Calculated properties

## K3ZrBBr10 (space group R3m)
r²SCAN results
net magnetic moment μ: 0.00 μ_B/atom

## CdNiF6 (space group R-3)
r²SCAN+rVV10 results
net magnetic moment μ: 0.00 μ_B/atom